First-principles data

crystal, system, theory, remark, "trap energy ET − EV for the +2/+1 transition, with respect to the a-InGaZnO4 valence band [eV]"
C on O's site with added F near the interface of amorphous SiO2 on amorphous InGaZnO4 (model 2), "z = 2.0 Å into amorphous InGaZnO4, with z = 0 at interface 1", HSE06, one site in one model; a metastable level; the glass itself may hold the carrier; includes a wider rearrangement of the stack; this method missed its lab check, 1.99
"near-interfacial V_O defect with one S atom added, a-Al2O3 on a-InGaZnO4", "z = 0.7 Å into amorphous InGaZnO4, with z = 0 at interface 2", HSE06, one site in one model; a metastable level; the glass itself may hold the carrier; a nearby site is lower; a lower state of another sort isn't counted; includes a wider rearrangement of the stack; this method missed its lab check, 2.13